Computed values

amorphous mixed oxide of indium, gallium and zinc in the atomic proportions 5:1:3, O atom (neighbours Ga at 1.85 Å (which has 4 O), Zn at 1.97 Å (4 O), In at 2.24 Å (6 O), Zn at 2.47 Å (4 O)), non-defective cell, melt-quench realization 2, spectrum broadened by 1 eV, photon energies calibrated using the experimental ZnO peak
functional: r2SCAN with half a core hole
remark: such values missed their lab check; a learned potential made the glass
onset of the O K-edge absorption (where the cross-section reaches 0.25 Mb): 531.92 eV
centroid of the O K-edge absorption (over 528 to 548 eV): 538.40 eV
peak energy of the O K-edge absorption (1st of 2 peaks): 534.5 eV
peak energy of the O K-edge absorption (2nd of 2 peaks): 537.1 eV